First-principles data

2H-tantalum disulphide, +1.2% [1-100] uniaxial strain by r2SCAN+D3(BJ) → DOS near E_F (about ±0.2 eV) 0.768 states/eV per atom, strain-induced change in total energy 1.697 meV atom⁻¹, σ (uniaxial, tension positive) 2.229 GPa
YSc2Pd3 (P4/mmm), +1.6% isotropic strain within the (001) plane by HSE → DOS near E_F (about ±0.2 eV) 0.472 states/eV per atom
TaTiSi (P-62m), on the lattice of TaMoSi by LAK → DOS near E_F (about ±0.2 eV) 0.749 states/eV per atom
Co6Al (R-3), under 6 GPa by GGA-PBEsol → DOS near E_F (about ±0.2 eV) 1.386 states/eV per atom, spin polarization near the Fermi level -70.27 %, maximum spin magnetic moment on a single atom 1.505 μ_B
TiRh4Zn2Ge (P4/mmm) by HSE → DOS near E_F (about ±0.2 eV) 0.199 states/eV per atom, polycrystalline shear modulus in the Voigt-Reuss-Hill approximation 87.26 GPa, Hill-averaged Young's modulus 230.7 GPa, c11 333.9 GPa, c12 138.5 GPa, c13 177.6 GPa
LiYbAg2Sb2 (P-3m1) by v2-sregTM → DOS near E_F (about ±0.2 eV) 0.102 states/eV per atom
Heusler MnCo2Si, +2.4% isotropic strain within the (001) plane by LDA → DOS near E_F (about ±0.2 eV) 0.415 states/eV per atom, average electron speed at the Fermi level 4.005 10⁵ m/s, spin polarization near the Fermi level 45.42 %, maximum spin magnetic moment on a single atom 2.873 μ_B, strain-induced change in total energy 12.87 meV atom⁻¹, average in-plane stress (σ_xx + σ_yy)/2 (tensile > 0) 7.963 GPa; vs measured: unstrained MnCo2Si (L21, Fm-3m): ordered moment = 3.6 μB (for Mn)
Sr3Zn (P4/mmm), +3% biaxial strain in the (001) plane, other dimensions held by HSE → DOS near E_F (about ±0.2 eV) 0.661 states/eV per atom, average electron speed at the Fermi level 5.352 10⁵ m/s
Co2Al (P6_3/mmc), with the lattice vectors of Pd2Al by SCAN → DOS near E_F (about ±0.2 eV) 0.620 states/eV per atom, spin polarization near the Fermi level -59.41 %, maximum spin magnetic moment on a single atom 2.014 μ_B
Ba2Pt6Si (C2/m), with the lattice vectors of Ca2Pt6Si by HISS → DOS near E_F (about ±0.2 eV) 0.197 states/eV per atom
Mg2SnHg2S5 (R3m), at 12 GPa by WC → DOS near E_F (about ±0.2 eV) 0.131 states/eV per atom
Ag7Al (Fmmm), +1.5% shear strain between [010] and [100] by r2SCAN+SOC → DOS near E_F (about ±0.2 eV) 0.272 states/eV per atom, strain-induced change in total energy 0.599 meV atom⁻¹, shear stress 0.768 GPa